Calculated properties

1. SrSc2S4 (Pnma): r²SCAN ΔHf -2.31 eV per atom